Simulation summary

Q: What does HSE give for a Cu_i-Ca_Hf pair in baddeleyite-type HfO2 (charge 0, spin 1/2, about C1 symmetry, nucleus: Hf with 7 O at 2.05 to 2.22 Å and 1 Cu at 2.58 Å, 2.58 Å from the atom with the most spin) (remark: hardly checked against measurements for such a metal; the isotropic part lacks core polarization)?
A: The isotropic ¹⁷⁷Hf hyperfine coupling a is -5.14 MHz and the axial ¹⁷⁷Hf hyperfine coupling b (A∥ = a + 2b) is -0.29 MHz.